Computed values

Formula  Functional  Remark  Result
SiB0.326C0.239N0.609 glass (mass density 2.865 g cm⁻³)  r²SCAN+rVV10  a learned potential made the glass  harmonic heat capacity (500 K) 0.999 J/(g K); harmonic heat capacity (600 K) 1.07 J/(g K)
tin zinc tungsten oxide glass (Sn0.48Zn0.34W0.18O1.84)  r²SCAN+rVV10  a learned potential made the glass  density 6.405 g/cm³; Young's modulus 94.346 GPa; mean coordination of the cations 5.269; mean bond length 2.005 Å; formation energy -1.822 eV/atom